First-principles data

LAK gives Nb2Pt3SSe9 (space group P3m1) a D(E) averaged from about 0.4 eV below to about 0.4 eV above E<sub>F</sub> of 0.336 states/eV per atom.

WC gives ZrW2N3 (space group C2/m) a D(E) averaged from about 0.4 eV below to about 0.4 eV above E<sub>F</sub> of 0.517 states/eV per atom.